First-principles data

Crystal & System & Method & Remark & XPS chemical shift of Zn 2p3/2 from the substrate component [eV] \\
\hline
wurtzite (B4) ZnO with a bare (10-10) surface & surface Zn atom (bonded to 2 O, and to 2 F of the adsorbate; 0.2 Å above the adsorbate-free surface's top heavy atom) beside intact adsorbed MoF6, at a coverage of 0.75/nm² & HSE06 ΔSCF on r2SCAN+rVV10 geometries & its lab check passed, but had no case like this; at best metastable, as a reacted form is lower; a bond of the surface opens & 1.10 \\